DFT results

According to ωB97X-D3(BJ), the gas-phase silylation reaction VOCl$_3$ + Si$_2$H$_6$ → VO(SiH$_3$)Cl$_2$ + SiH$_3$Cl (remark: a species has a lower, rearranged form) has a molar reaction entropy Δ$_r$S at T = 298 K and p = 1 bar of 17.3 J/(mol K) and a zero-point energy difference (products minus reactants) of 1.3 kJ mol⁻¹.